Computed values

PbHg2SeTe2 (Cm) by hybrid DFT (HSE06) -> computed VBM–CBM gap 1.17 eV
WOBr2I2 (P1) by DFT (LDA) -> directionally averaged hole effective mass (harmonic mean) 1.177 mₑ
tetragonal Ag₉Cu (P4/m, tetragonal), -3% biaxial strain in the (100) plane by GFN1-xTB (tight binding) -> strain energy Es 9.840 meV per atom, ⟨σ∥⟩ (tension positive) -2.890 GPa
orthorhombic CZGeS (Ama2, orthorhombic) by DFT (PBEsol) -> formation energy from the elements -0.40 eV atom⁻¹
Sr2Ca2Bi2Se (I4/mmm) by WC -> V/N 34.7 A^3/atom
hexagonal NbTiIr₆ (P-6m2, hexagonal) by PET-OMAD-S (machine-learned potential) -> V/N 14.4 A^3/atom
tetragonal Zn₄O₃S (I-42m, tetragonal) by MACE-MPA-0 (machine-learned potential) -> V/N 13.9 A^3/atom
VSn2S6 (R-3) by r2SCAN+D3(BJ) -> unit cell dimension a 6.228 Å, cell length c 17.16 Å, density 4.155 g cm⁻³, mean distance to the closest neighbouring atom 2.423 Å
trigonal Ag₈CuSb₃ (P3m1, trigonal) by DFT (PBEsol) -> V/N 18.9 A^3/atom
10H-ZnS (P63mc), +0.75% shear strain between [11-20] and [1-100] by MS1 -> computed direct gap Eg,dir 2.710 eV; vs experiment: unstrained ZnS (zinc blende, F-43m): band gap 3.7 eV
CoNi3 (P-6m2), +0.5% biaxial strain in the (0001) plane by DFT (PBEsol) -> computed VBM–CBM gap 0.00 eV
orthorhombic AuSi₆F₅ (Cmcm, orthorhombic) by PET-MAD-S 1.6+D3(BJ) (machine-learned potential) -> V/N 21.4 A^3/atom
monoclinic PdNi₆ (C2/m, monoclinic) by EAM (force field) (remark: without LO-TO splitting) -> top zone-centre optical mode 295 cm^-1
monoclinic SrTaH₇ (P2₁/m, monoclinic), at 3 GPa by DFT (PBEsol) -> V/N 8.9 A^3/atom
monoclinic Ga₅P₃As₂ (C2, monoclinic), -3% biaxial strain in the (010) plane, other dimensions held by DFT (r2SCAN) -> directionally averaged hole effective mass (harmonic mean) 0.209 mₑ, strain energy Es 24.07 meV per atom, ⟨σ∥⟩ (tension positive) -6.394 GPa
YIn3AlN5 (Imm2), on the lattice of ScIn3AlN5 by hybrid DFT (HSE06) -> bulk modulus K 179 GPa